First-principles data

TASK predicts that near-interfacial nitrogen vacancy in the Si3N4/Si(111) system (2.2 Å into the amorphous Si3N4 from interface 2, at a site bonded to 3 Si) (remark: one site in one model; shallow levels aren't counted) has a stable charge state at the Si VBM of 1 e and a q at E_F = E_CBM of Si of -1 e.